Calculations on CaYCo (Cmcm) with r²SCAN yield a volume of 28.4 Å³ per atom.
Calculations on Ba2AuZn (Amm2) with r²SCAN yield an elastic constant (C11) of 39.4 GPa, an elastic constant (C12) of 25.8 GPa, an elastic constant (C13) of 22.5 GPa, an elastic constant (C22) of 33.9 GPa, an elastic constant (C23) of 18.3 GPa and an elastic constant (C33) of 23.8 GPa.
Calculations on Rb4CaMn3F12 (Im-3m) with HSE yield a sizes of the largest moments within atomic spheres (Mn) of 4.24 μB.
Calculations on NaTlAc2Te4 (P2/m) with HSE yield a calculated band gap of 1.75 eV.
With r²SCAN, we obtain for Sc2AlB6 (Pbam) an elastic constant (C11) of 545 GPa, an elastic constant (C12) of 67.5 GPa, an elastic constant (C13) of 39.7 GPa, an elastic constant (C22) of 536 GPa, an elastic constant (C23) of 49.9 GPa and an elastic constant (C33) of 401 GPa.
Calculations on Ca3Ni4Al7 (C2/m) with r²SCAN yield a resistivity times mean free path along worst axis of 41.9 ×10⁻¹⁶ Ω m².
With r²SCAN, we obtain for Hf2PdH2 (I4/mmm) a unscreened plasma energy of free electrons of 5.10 eV, a least unscreened plasma energy over polarisations of 4.94 eV, a plasmonic quality −ε1/ε2 at 633 nm of 0.29, a sunlight absorbed by an opaque piece of 45 %, a daylight through a 10 nm film of 46 % and a mean interband ε2 from 800 to 2500 nm of 24.
With r²SCAN, we obtain for Ca3PbS4 (Pmmm) a nearest neighbours (Ca–S) of 2.82 Å and a nearest neighbours (Pb–S) of 2.89 Å.
With r²SCAN+U, we obtain for Sr3Fe2RuO9 (P-3m1) a wavelength (dip in reflectance) of 440 nm and a reflectance (dip in reflectance) of 23 %.
Calculations on Ti4NbN5 (C2/m) with r²SCAN yield an energy of formation of -1.78 eV per atom.
Calculations on Ca2Pd4Ge3Sb (P-4m2) with r²SCAN yield an absorption of a small sphere in water (400 to 700 nm) of 34 μm²/μm³ and an absorption of a small sphere in water (700 to 1350 nm) of 4.1 μm²/μm³.
Calculations on CaPd3P (P4/nmm) with r²SCAN yield a shear modulus of 41.5 GPa, a Young's modulus of 111 GPa, a Poisson ratio of 0.34, a density of 7.36 g/cm³, a hydrostatic bulk modulus of 115 GPa and a universal anisotropy index of 0.29.
With r²SCAN, we obtain for LaCuSn (P63/mmc) an interband ε2 (3 eV) of 12 and an interband ε2 (5 eV) of 11.
Calculations on Sr2AuAs (Amm2) with r²SCAN+rVV10 yield a nearest neighbours (Au–As) of 3.00 Å, a nearest neighbours (Sr–As) of 3.19 Å and a nearest neighbours (Sr–Au) of 3.19 Å.
Calculations on YCr4Cm3O12 (Pm) with r²SCAN+U yield an effective density of valence states at 300 K of 4.5e+20 per cm³, a distance to the next valence band of its spin of 0.01 eV and a distance to the valence top of the other spin of 0.07 eV.
Calculations on ordered Hf0.5Ti0.5O2 (I41md) with r²SCAN yield an electrons per atom (filled shells, Hf 5d) of 1.6, a band centre from the valence band top (filled shells, Hf 5d) of -3.59 eV, an electrons per atom (filled shells, Ti 3d) of 1.9, a band centre from the valence band top (filled shells, Ti 3d) of -3.42 eV, an electrons per atom (filled shells, O 2p) of 4.9 and a band centre from the valence band top (filled shells, O 2p) of -2.56 eV.